| Compound | Space group | Functional | Remark | Result |
|---|---|---|---|---|
| triclinic potassium plumbite | P-1 | HSE06 with spin-orbit coupling | - | n-side electron DOS mass 0.93 m₀; computed minimum direct gap minus fundamental gap 0.00 eV |
| cation-ordered orthorhombic zinc titanium nitride(320) surface | - | r2SCAN | may be polar | E<sub>surf</sub> 1.87 J/m2 |